Simulation summary

Crystal  System  Functional  Remark  Result
breakdown of CH3OH* into CH3* and OH* on an Mo(110) surface carrying a preadsorbed I layer of 6.2 atoms per nm²  A = 1.12 nm²  RPBE//rev-vdW-DF2  only an estimate, as no saddle converged  ETS − E(separately adsorbed products) 1.95 eV; TS energy vs. gas-phase reactant 1.46 eV; TS energy shift, covered minus clean surface, gas-referenced 0.48 eV
decomposition of Si3H8* to SiH3SiH2SiH2* + H* over Ni/Si-terminated NiSi(111) in the presence of coadsorbed PF3 (2.6 nm⁻²)  A = 1.16 nm²  rev-vdW-DF2  this method missed its lab check on clean surfaces' barriers  ETS − E(separately adsorbed products) 1.49 eV; TS energy shift, covered minus clean surface, gas-referenced 0.37 eV
the reaction Si2H6* → SiH3SiH2* + H* on Ir(211) precovered with 1.6 hfac per nm²  1.82 nm² cell, hfac: hexafluoroacetylacetonate  r²SCAN+rVV10//rev-vdW-DF2  the same calculation in rev-vdW-DF2 missed its lab check on clean surfaces' barriers; a bond is so stretched that an adsorbate may be little more than its pieces  ETS − E(separately adsorbed products) 3.05 eV
chlorine transfer to the surface (SiCl4* → SiCl3* + Cl*) on Si-terminated NiSi2(111) with an initial Si adatom density of 13.0 nm⁻²  A = 1.15 nm²  RPBE//rev-vdW-DF2  the surface itself rearranges; the saddle is mainly another motion than the bond's breaking  ETS − E(separately adsorbed products) 1.84 eV
NiCl2* → NiCl* + Cl* on the Ni-terminated δ-Ni2Si(100) surface (b < a < c setting) with 5.7 I/nm² preadsorbed  A = 1.05 nm²  r²SCAN+rVV10//rev-vdW-DF2  the same calculation in rev-vdW-DF2 missed its lab check on clean surfaces' barriers; the barrier may be too low, as DFT didn't follow the whole path  ETS − E(separately adsorbed products) 1.26 eV; TS energy vs. gas-phase reactant -2.64 eV; TS energy shift, covered minus clean surface, gas-referenced 0.83 eV
reaction HI* → H* + I* on Ru(0001) precovered with 1.9 (EtCp) per nm²  A = 1.59 nm²  RPBE//rev-vdW-DF2  -  ETS − E(separately adsorbed products) 2.42 eV
reaction SiH3Cl* → SiH2Cl* + H* on Si-terminated IrSi(011) (axes b < a < c) precovered with 7.6 Si per nm²  A = 1.57 nm²  RPBE//rev-vdW-DF2  -  ETS − E(separately adsorbed products) 1.33 eV; TS energy vs. gas-phase reactant 0.53 eV; TS energy shift, covered minus clean surface, gas-referenced 0.24 eV
surface step Ir(CH2CHCH)* → Ir* + CH2CHCH* on the Al/Ir-terminated (110) facet of IrAl at 5.9 Al(CH3)/nm² precoverage  A = 1.02 nm²  r²SCAN+rVV10//rev-vdW-DF2  the same calculation in rev-vdW-DF2 missed its lab check on clean surfaces' barriers; the saddle is mainly another motion than the bond's breaking  ETS − E(separately adsorbed products) 0.97 eV